Compound; Case; Method; Remark; O 1s binding energy shift in the initial-state approximation, relative to the O mean in the pristine film [eV]; Defect-induced initial-state shift in the O 1s binding energy of the same atom [eV]
InGaZnO₄ (amorphous); "O atom (bonded to 2 In and 2 Zn; 2.66 Å from the defect) at interstitial H (charge +1; as a hydroxyl; nearest metals Ga at 2.5 Å, Zn at 2.5 Å, Zn at 2.5 Å, Zn at 2.6 Å and Ga at 3.0 Å)"; r2SCAN; "not checked against measurements; a learned potential made the glass; without the cell's charged background, about 0.2 eV higher per unit of positive charge; with the core hole its sign may differ"; 0.42; 0.20